Calculated properties

With HSE06 hybrid DFT, we obtain for rhombohedral InSbTe3 in R3m, rhombohedral a computed VBM–CBM gap of 0.31 eV.
Calculations on Sr6Ca7H26 in C2/m with HSE06 hybrid DFT yield a computed VBM–CBM gap of 2.97 eV.